Computed values

We ran DFT (PBEsol) on Ce<sub>3</sub>SnO<sub>8</sub> (cerium tin oxide) (space group No. 12) and found that its average Sn-site bond length (8 nearest neighbors) is 2.243 Å.
We ran DFT (PBEsol) on Pd<sub>2</sub>CoNiSn<sub>2</sub>Si<sub>2</sub> (space group No. 6) and found that its average Sn-site bond length (8 nearest neighbors) is 2.712 Å.